First-principles data

crystal & space group & system & method & result \\
\hline
Ti6GaC5Sb & P3m1 & face: (0 1 5) & r2SCAN & mean specific surface energy of the Wulff polyhedron 0.90 J m-2; proportion of the equilibrium particle surface occupied by the dominant facet type 57 %; flatness of the Wulff construction 3.38; Wulff shape elongation 1; degree of sphericity of the equilibrium crystal habit 0.68; ΔEf (5 nm particle) -0.722 eV/atom \\
B₈ClN₃Sc₈ & #156 & - & r2SCAN & mean specific surface energy of the Wulff polyhedron 0.80 J m-2; proportion of the equilibrium particle surface occupied by the dominant facet type 76 %; flatness of the Wulff construction 6.17; Wulff shape elongation 1; ΔEf (5 nm particle) -1.219 eV/atom \\